First-principles data

Crystal & Space group & Theory & Result \\
\hline
Lu2N & R-3m & r2SCAN+SOC & DOS near E$_F$ (about ±0.2 eV) 0.580 states/eV per atom; ⟨v$_F$⟩ 3.802 10⁵ m/s \\
ScOBr & Imma & MACE-MPA-0+D3(BJ) (machine-learned potential) & lowest optical-branch frequency at the BZ center (negative for an imaginary mode) 51.03 cm⁻¹ \\
Zr2TiC3 & Immm & HISS & calculated bandgap energy 0.00 eV \\
Mg$_2$CdTeSe$_2$ & P2$_1$, #4 & PET-OMAD-S (machine-learned potential) & atomic volume 28.9 Å3/atom \\